DFT results

Compound  Case  Theory  Remark  Result
uncovered Cu(100) substrate  one impact of a neutral 50 eV Ar atom, incident along the normal, on a line that passes 0.95 Å from Cu at the top and 1.75 Å from Cu at the top, slab at 0 K  r²SCAN molecular dynamics  one trajectory, not a mean  maximum depth d_max of Ar below the topmost host atom (negative above it) 0.40 Å; closest-approach distance r_min of the projectile to any copper atom 1.36 Å; maximum Cu recoil energy in the slab 16.18 eV
amorphous Si2N2O with 1.7 NH2, 3.4 OH and 3.4 NH per nm²  etch step (*NH)2(*O)SiF + HF(g) → (*NH)2SiF2 + *OH (HF breaking the Si-O back bond), at the Si that starts bonded to F at 1.59, O at 1.64, N at 1.69 and N at 1.71 Å, whose 1.64 Å bond breaks, 1.18 nm² cell  rev-vdW-DF2//r²SCAN+rVV10  r2SCAN+rVV10 missed its lab check on barriers; a higher saddle may lie on the way; its edge-sharing tetrahedra may be unusually reactive; one patch of a glass that a learned potential made; one site of one small amorphous model; the surface is metastable, as it has a lower form  activation energy from the adsorbed state 1.79 eV
bare (111)-oriented Rh  band of the symmetric Rh-C stretch of CH2 bonded to C and two Rh (mixed with the skeletal bend at CH2 bonded to C and two Rh; skeletal bend at Rh bonded to C and 9 Rh; one mode per cell) at the reacting site before the step Et* + H* → C2H6 (earlier: C2H6 dissociates at a bond to H), 1.0 nm² cell  r²SCAN+rVV10  -  mean bond length ⟨r⟩ of the stretching bonds 2.129 Å; bond-parallel Cartesian force constant k∥ between the two bonded atoms 5.0 eV/Å²; assigned motion's contribution to the vibrational band 54 %
HfO2(-111) (monoclinic, hydroxylated, 2.3 terminal OH nm⁻² + 2.3 bridging OH nm⁻²)  F atom (bonded to C, and to Hf of the surface) of intact adsorbed CH2F2, coverage 0.76 per nm²  PBEsol ΔSCF on r²SCAN+rVV10 geometries  its lab check passed, but had no case like this  F 1s binding energy (referenced to the vacuum level of the adsorbate-free surface, calibrated to one measured line) 692.94 eV
Ga2O3 with an amorphous structure  O atom (bonded to 3 Ga; 3.81 Å from the defect) at interstitial H (charge +1; as a hydroxyl; nearest metals Ga at 2.4 Å, Ga at 2.4 Å, Ga at 2.5 Å, Ga at 2.5 Å and Ga at 2.6 Å)  HSE06 on r²SCAN geometries  such values missed their lab check; a learned potential made the glass  ¹⁷O NMR quadrupolar coupling parameter C_Q 6.03 MHz
aqueous oxidation of the Si-B bond of SiH2(OH)-BH3⁻ (a cluster model of boron-doped silicon) by peracetic acid with HF  3 further explicit waters, etchant at 1 mol/L, its parts already together, one-step oxidation  ωB97M-V/SMD//B3LYP-D4  this method missed its lab check; another of the molecules may react from a side branch more easily  ΔG‡(25 °C, largest rise from reactants or any earlier minimum) 99.3 kJ/mol; log10 of the Eyring rate constant per bond (s⁻¹) at 25 °C and 1 M preassociated etchant -4.6
reaction 7/2 [Al(N(CH3)2)3]2(g) + [NiCl2]2(g) → Ni2Al3(s) + 4 Al(N(CH3)2)2Cl(g) + 13 CH3NCH2(g) + 13/2 H2(g)  -  optB88-vdW//rev-vdW-DF2  this method missed its lab check, putting depositions too far uphill  electronic energy of reaction 17.08 eV; reaction free energy at 200 °C with each gas at 1 bar 0.22 eV; reaction free energy at 300 °C with each gas at 1 bar -2.77 eV; reaction free energy at 400 °C with each gas at 1 bar -5.76 eV
2-atom Ni cluster on the β-Si3N4(10-10) surface terminated by 4.5 NH2 and 4.5 NH per nm²  lowest form found, unreacted with the surface  HSE06+D3(BJ)//r²SCAN+rVV10  the same calculation in r2SCAN+rVV10 missed its lab check; a lower flat form between the capping groups may have been missed; rests on an intact structure that is metastable against reacting with the surface  Eb/n relative to isolated gas-phase atoms (positive = bound) 2.06 eV